Calculated properties

crystal	symmetry	case	functional	remark	work function [eV]
TaCu5	P4/mmm	(110) surface, 3.8 Å film	HSE06	-	4.28
Nb₂VWC₃	R3m	(112̄0) surface plane, 4.6 Å film	r2SCAN	-	3.83
Ti₂Pd₂In	-	(100) film, about 11 Å thick (on the ordered crystal's own axes)	r2SCAN	doubtful: the cells may be in different spin or electronic states, so their differences needn't come from the stated change	3.90
La₃ZnIn₂	P4/mmm	(110) surface plane, 10.6 Å film	r2SCAN+rVV10+SOC	-	3.03